{"formula": "HfBO", "sg": "P-3m1", "xc": "r2SCAN+rVV10", "density [g/cm³]": 9.66, "energy above competing phases [meV/atom]": 388, "cohesive energy [eV/atom]": 7.37, "states at Fermi level [per eV per atom]": 0.17}
{"formula": "Nd(OH)3·2H2O", "sg": "Pnma", "xc": "r2SCAN+rVV10", "density [g/cm³]": 3.58, "energy above competing phases [meV/atom]": 13}
{"formula": "vanadium arsenide (VAs2)", "sg": "C2/m", "xc": "r²SCAN", "density [g/cm³]": 6.95, "energy above competing phases [meV/atom]": 7, "cohesive energy [eV/atom]": 3.90, "states at Fermi level [per eV per atom]": 0.13}
{"formula": "NeLaOBr", "sg": "P4/nmm", "xc": "r2SCAN+rVV10", "density [g/cm³]": 4.56, "energy above competing phases [meV/atom]": 41, "cohesive energy [eV/atom]": 4.62}
{"formula": "radium scandium protactinium oxide (Ra2ScPaO6)", "sg": "Fm-3m", "xc": "GGA-PBE", "density [g/cm³]": 8.35}
{"formula": "intermetallic Hf3Ni2CuAl3", "sg": "P-62m", "xc": "r²SCAN", "density [g/cm³]": 9.39, "cohesive energy [eV/atom]": 5.36, "states at Fermi level [per eV per atom]": 0.37}
{"formula": "uranium nickel silicide (UNiSi)", "sg": "Pnma", "case": "spin polarization neglected", "xc": "r²SCAN", "density [g/cm³]": 11.20, "cohesive energy [eV/atom]": 5.30, "states at Fermi level [per eV per atom]": 1.47}
{"formula": "yttrium zirconium sulfide (YZrS2)", "sg": "P4/mmm", "xc": "r²SCAN", "density [g/cm³]": 5.22, "cohesive energy [eV/atom]": 5.80, "states at Fermi level [per eV per atom]": 0.603}
{"formula": "Ca4TiN4", "sg": "P-1", "case": "no spin", "xc": "GGA-PBE", "density [g/cm³]": 3.01, "cohesive energy [eV/atom]": 4.86}
{"formula": "Na3TaO4", "sg": "C2/c", "xc": "r²SCAN", "density [g/cm³]": 5.47, "energy above competing phases [meV/atom]": -97, "cohesive energy [eV/atom]": 5.34}
{"formula": "Cu3Co3O8", "sg": "C2221", "xc": "r²SCAN", "density [g/cm³]": 6.15, "energy above competing phases [meV/atom]": 41, "cohesive energy [eV/atom]": 4.49}
{"formula": "intermetallic NiPd", "sg": "Fd-3m", "xc": "r²SCAN", "density [g/cm³]": 10.53, "energy above competing phases [meV/atom]": 85, "cohesive energy [eV/atom]": 4.31, "states at Fermi level [per eV per atom]": 1.26}